First-principles data

1. SrPd2Al2 (I4/mmm): r2SCAN width of hyperbolic range 0.00 eV, mean interband ε2 from 800 to 2500 nm 39
2. Pb2YbP2 (No. 166): r2SCAN+rVV10 mean Bader charge (Yb) 1.48 e, mean Bader charge (Pb) 0.53 e, mean Bader charge (P) -1.27 e